DFT results

Formula; Symmetry; Case; Functional; Result
CuLiO2; C2/m; -; HSE06+D3; net magnetic moment μ 0.0 Bohr magnetons per atom
CoNaGeO4; P2/c; -; DFT (r2SCAN); enthalpy of formation -1.7 eV per atom
LiPO3; Pbcm; -; r²SCAN+D4; calculated minimum direct band gap 6.81 eV
LaCoAl3; I4mm; no spin; DFT (r2SCAN); bulk modulus K 89 GPa
UThC2; I4_1/amd; -; DFT (r2SCAN); calculated band gap 0.0 eV
AcMnO3; Pm-3m; -; DFT (r2SCAN); "largest local moment 3.39 Bohr magnetons; saturation magnetic polarisation Js 0.75 T; magnitude of the spin polarization at the Fermi level 100 %; magnetic energy difference ΔE = E_other − EFM (lowest-energy other order) 107 meV per magnetic atom"
ordered CsBa0.5Sr0.5Bi; Pmn2_1; -; r²SCAN+rVV10; enthalpy of formation -0.9 eV per atom
Cu3O4; Fm-3m; spin-paired calculation; DFT (r2SCAN); calculated band gap 0.0 eV
SnTlCsBr6; F-43m; -; DFT (r2SCAN); electronic dielectric permittivity εel (r2SCAN meta-GGA) 3.78
KLaNbMoO6; C2/m; -; DFT (r2SCAN); net magnetic moment μ 0.0 Bohr magnetons per atom
GaNaF4; I4_1/a; -; an optimally tuned hybrid (PBE-based, with a spin-orbit correction); offset of the lowest direct gap above the band gap, calculated with the optimally tuned hybrid 0.00 eV
Rh2MnH3; Cmmm; -; DFT (r2SCAN); enthalpy of formation -0.2 eV per atom